DFT results

Q: What does N12 give for Pd2PtCu (space group P4/mmm) (remark: without LO-TO splitting)?
A: The highest zone-center phonon is 229 cm⁻¹.

Q: What does r2SCAN+D3(BJ) give for hafnium zirconium selenide (Hf2ZrSe6) (space group #148)?
A: The formation energy is -1.56 eV per atom.

Q: What does DFT-r2SCAN give for Be5CdS4Te2 (space group #156)?
A: The electron effective mass is 0.50 electron masses.

Task: estimate the PET-OMAD-S (machine-learned potential) result for Mg4O3S (space group #121) (under an applied pressure of 12 GPa).
Answer: volume 11.6 Å³ per atom